Simulation summary

With r²SCAN, we obtain for CrB-type LaGa (Cmcm) a formation energy per atom of -0.7 eV atom⁻¹. Calculations on Y2ScCu3 (P4/mmm) with MACE-MPA-0 (machine-learned potential) yield a formation energy per atom of -0.2 eV atom⁻¹. Calculations on pyrite-type palladium diselenide with LDA+SOC (remark: doubtful: it includes the strain energy of another functional's geometry) yield a formation energy per atom of -0.3 eV atom⁻¹. Calculations on ScZr5Rh6 (Cmmm) with r²SCAN+SOC (remark: doubtful: it includes the strain energy of another functional's geometry) yield a formation energy per atom of -0.9 eV atom⁻¹. Calculations on ScRhCoIn (F-43m) with PBEsol yield a formation energy per atom of -0.5 eV atom⁻¹. Calculations on Co5InAl4 (P4/mmm) with PBEsol yield a formation energy per atom of -0.5 eV atom⁻¹. Calculations on Mg8Pd2Ag4SnSi (C2/m) with PBEsol yield a formation energy per atom of -0.3 eV atom⁻¹. With PBEsol, we obtain for Rb2BaCd2SeS3 (Cm) a formation energy per atom of -1.1 eV atom⁻¹. Calculations on LaRhCoAs2 (P4/nmm) with SevenNet-0 (machine-learned potential) yield a formation energy per atom of -0.9 eV atom⁻¹. Calculations on Hf2Se3 (P21/m) with PET-OMAD-S (machine-learned potential) yield a formation energy per atom of -1.3 eV atom⁻¹. Calculations on Ag3ZnAl6 (P-3m1) with PET-OMAD-S (machine-learned potential) yield a formation energy per atom of 0.0 eV atom⁻¹. With PBEsol+D3(BJ), we obtain for CdInSbS (R3m) (remark: doubtful: it includes the strain energy of another functional's geometry) a formation energy per atom of -0.3 eV atom⁻¹.